DFT (PBE) predicts that the (11-20) surface of GaSe (P63/mmc) (13.4 Å film) has a mean NN distance of 2.697 angstrom, a film thickness (nucleus to nucleus) of 11.58 angstrom and a shortest interatomic distance of 2.503 angstrom.